| Compound | Symmetry | System | Theory | Remark | Result |
|---|---|---|---|---|---|
| Au cluster of 6 atoms on β-Si$_{3}$N$_{4}$(10$\bar{1}$0) carrying 4.5 NH$_{2}$/nm² and 4.5 NH/nm² | - | lowest-energy structure found, unreacted with the surface | rev-vdW-DF2 | the same calculation in r2SCAN+rVV10 missed its lab check; may include a change of the surface itself | binding energy per atom against isolated adatoms (positive if bound) 1.35 eV; energy to detach one atom as an isolated adatom 2.03 eV |
| ZrC | Fm$\bar{3}$m | vacancy-assisted cadmium migration, replacing zirconium, with a zirconium-site vacancy as its partner | PBEsol on r2SCAN geometries | not checked against measurements; an upper bound; a lower path may be missing; activation energies built on it missed their lab check | migration barrier (in all three dimensions) 5.64 eV; top of the highest hop in which the guest moves (above the lowest guest-vacancy pair) 4.19 eV |
| gaseous IrMe2 | - | name: dimethyliridium | binary-encounter-Bethe (BEB) theory on G0W0 levels//ωB97X-D3(BJ) | not checked against measurements | electron-impact ionization rate coefficient (Maxwellian electrons, kT = 2 eV) 9.8e-16 m³/s; electron-impact ionization rate coefficient (Maxwellian electrons, kT = 3 eV) 5.8e-15 m³/s; electron-impact ionization rate coefficient (Maxwellian electrons, kT = 5 eV) 2.9e-14 m³/s; electron-impact ionization rate coefficient (Maxwellian electrons, kT = 10 eV) 1.3e-13 m³/s |
| Zr-N scission by OH⁻ at an oxidized Zr nitride surface (aqueous, cluster model Zr(OH)$_{3}$-NHZr(OH)$_{3}$) | - | explicit solvation by 3 extra waters, 1 molar etchant, hydrolytic mechanism | LC-ωPBE-D3(BJ)/SMD//B3LYP-D4 | this method missed its lab check; the metal has fewer neighbors than in many solids, so may react far more easily than its film; the metal may hold too few waters; ωB97M-V's barriers on metals are below measured ones; forms with a further bridge, which can be much lower, were left out | Gibbs energy barrier at 25 °C (largest rise from the reactants or any minimum reached first) 61.0 kJ/mol; log10 of the Eyring rate per bond in s⁻¹ (25 °C, 1 mol/L of etchant) 2.1 |
| the reaction Ru(acac)2(CO)2* → Ru(acac)(CO)2* + acac* on Ru(10-15) precovered with 5.9 NH per nm² | - | 1.69 nm² cell, acac: acetylacetonate | RPBE//rev-vdW-DF2 | the layer rearranges into a higher form than its reference, and a lower one may exist; the search may have missed a lower arrangement of the layer; DFT didn't follow the whole path; the reactant is unbound in this method, so this means little | activation barrier from the adsorbed reactant 1.09 eV |
| clean Co(0001) | - | surface Co atom (bonded to H and 9 Co, and to N of the adsorbate; 0.2 Å above the adsorbate-free surface's top heavy atom) beside the adsorbed product of the step NMe2* → MeN=CH2* + H* (earlier: NMe2 is adsorbed alone), adsorption density 1.19 nm⁻² | r2SCAN on r2SCAN+rVV10 geometries | the product may have lower forms | Bader charge of Co (ground state) 0.26 e; Bader charge of Co (with the core hole, counting its charge) 0.12 e; local spin moment of Co (ground state) 1.80 μB; local spin moment of Co (with the core hole) 0.49 μB |
| hydrogen interstitial defect in a-In-Sb-O, In/Sb = 5/1 | - | mean value over the sites | r2SCAN + transition-state theory | a learned potential made the glass; not checked against measurements | log10 of the lowest-barrier hop's rate per second (charge +1, the proton moves to another O, at 100 °C) 5.3; log10 of the lowest-barrier hop's rate per second (charge +1, the proton moves to another O, at 250 °C) 7.4; log10 of the lowest-barrier hop's rate per second (charge +1, the proton moves to another O, at 400 °C) 8.6 |
| reactant complex (RC) for the ligand-exchange reaction ScBr$_{3}$ + Ga(CH$_{3}$)$_{3}$ → Sc(CH$_{3}$)Br$_{2}$ + Ga(CH$_{3}$)$_{2}$Br in the gas phase | - | singlet state | ωB97X-D3(BJ) | - | Sc-Br distance (bond that the reaction breaks) 2.43 Å; Sc-Br Mayer bond order (bond that the reaction breaks) 1.07; Ga-C distance (bond that the reaction breaks) 2.02 Å; Ga-C Mayer bond order (bond that the reaction breaks) 0.86; Sc-C distance (bond that the reaction forms) 2.41 Å; Sc-C Mayer bond order (bond that the reaction forms) 0.48 |
| a free-standing (101) film of 8 cation layers cut from polar orthorhombic (Pca21) ZrO2 | - | polar axis c, in-plane lattice relaxed, with areas as cut, bare, faces named by its polarization as cut | r2SCAN+rVV10 | this method missed its lab check; the film left that phase as it relaxed, and what it became depends on the search | change from the bulk in the spacing between cation layers 1 and 2 (counted from the polarization's positive face) -28.3 %; change from the bulk in the spacing between cation layers 2 and 3 (counted from the polarization's positive face) 21.2 %; change from the bulk in the spacing between cation layers 3 and 4 (counted from the polarization's positive face) -17.8 %; change from the bulk in the spacing between cation layers 4 and 5 (counted from the polarization's positive face) 15.9 %; change from the bulk in the spacing between cation layers 5 and 6 (counted from the polarization's positive face) -17.8 %; change from the bulk in the spacing between cation layers 6 and 7 (counted from the polarization's positive face) 21.2 % |
| PbF$_{2}$ (β polymorph), (111) surface | - | ligand transfer F* + Si(CH3)4 → CH3* + SiF(CH3)3, which hands CH3 to a top Pb atom (originally bonded to 7 F), periodic surface cell, 1.35 nm² in area | rev-vdW-DF2//r2SCAN+rVV10 | not checked against measurements | adsorption energy before reaction (negative if bound) -0.26 eV; reaction energy (from the separated reactants to the separated products, in the surface's lowest form found) 1.49 eV |
| amorphous InGaZnO$_{4}$ surface carrying 6.9 × 10¹⁴ OH/cm² | - | band of the scissor of CH2 bonded to C and N (mixed with the antisymmetric deformation of CH3 bonded to C; 2 modes per cell) at the reacting site before the step O-SiH2(NEt2)* + H2O → O-SiH2(OH)* + HNEt2 (earlier: SiH2(NEt2)2 binds at O-H and loses NEt2 as HNEt2), computational cell 1.2 nm² in area | rev-vdW-DF2 | such values missed their lab check in r2SCAN+rVV10; one small patch, and a learned potential made the glass | harmonic wavenumber (intensity-weighted mean) 1451 cm-1 |
| diamond-cubic Ge | Fd-3m | Bi on Ge's site next to S on Ge's site, net spin 1 μB at charge 0 and 0 μB at charge -1 | HSE06 | it has rearranged away from the named sites; one charge is never the lowest (negative U) | transition level above valence band (0/-1) 0.66 eV; transition level below conduction band (0/-1) 0.13 eV |
| the reaction Co(CO)3(NO)* → Co(CO)2(NO)* + CO* on Si-terminated CoSi2(111) precovered with 8.1 H per nm² | - | 1.12 nm² cell | harmonic transition-state theory on rev-vdW-DF2 | this method missed its lab check on clean surfaces' barriers; the layer rearranges into a lower form than its reference; counts from the reactant's rearranged layer; the top may be too high, as its layer is in a higher form than the reactant's; may be too fast, as any rise to the separated fragments isn't counted | log10 of the forward rate constant in s⁻¹ (200 °C) 5.6; log10 of the forward rate constant in s⁻¹ (300 °C) 6.7; log10 of the forward rate constant in s⁻¹ (400 °C) 7.4 |
| substrate-free Hf$_{0.5}$Zr$_{0.5}$O$_{2}$ film 2 cation layers thick, cut parallel to the (001) plane of the monoclinic P21/c crystal | - | hafnium planes alternating with zirconium planes, each surface having 2 oxygen atom(s) per 27 Å² cell replaced with 2 fluorine atoms apiece | r2SCAN on r2SCAN+rVV10 geometries | not checked against measurements; the bare film is only metastable | energy change from the bare film (per O replaced by 2 F, taking up HF and giving off H2O, negative if favorable) -2.509 eV |
| amorphous InGaO_x (In/Ga = 2/1) | - | O atom (bonded to 2 In and 2 Ga; 3.64 Å from the defect) at an O vacancy (charge 0; the missing O was bonded to 1 In and 2 Ga; nearest metals In at 1.8 Å, Ga at 1.8 Å, Ga at 2.7 Å, Ga at 3.0 Å and In at 3.6 Å) | HSE06 on r2SCAN geometries | such values missed their lab check; a learned potential made the glass; the structure isn't a minimum in HSE06; it may ionize in a larger cell | quadrupole coupling C_Q of ¹⁷O 1.56 MHz |
| bare Mo(110) | - | band of the symmetric Mo-N stretch of NH2 bonded to two Mo (one mode per cell) at the reacting site after the step NH3 → NH2* + H* (NH3 dissociates at a bond to H), 1.1 nm² cell | r2SCAN+rVV10 | not checked against measurements; the product may have lower forms | infrared intensity (per cell, field normal to the surface) 1.0 km/mol |